Calculated properties

Calculations on a neutral O vacancy (2-fold site) in BaTiSi3O9 (P-6c2) (28-atom cell) with HSE06 yield a calculated largest energy gap near the Fermi level of 3.943 eV and a calculated electronic gap between occupied and empty levels of 3.943 eV.